1. neutral complex [TiCl4(H2O)2] in water, octahedral, singlet: ωB97M-V/SMD//B3LYP-D4 with no outer waters smallest Wiberg bond order among the Ti–Cl bonds 0.83, highest Wiberg bond index (WBI) between Ti and Cl 1.01, WBI for the Ti–O_water bond 0.30